| Crystal | Symmetry | Theory | Maximum phonon frequency at Γ (simulation cell) [cm⁻¹] | Formation energy referenced to the R-3m phases of W2NiAl3 and Nb2NiAl3 [meV/atom] |
|---|---|---|---|---|
| NbWNiAl3 | R3m | HSE06 hybrid DFT | 571.3 | -34.53 |